First-principles data

tetragonal MgC2 (P4_2/mnm, no. 136) / evGW0@r2SCAN / calculated bandgap energy 4.74 eV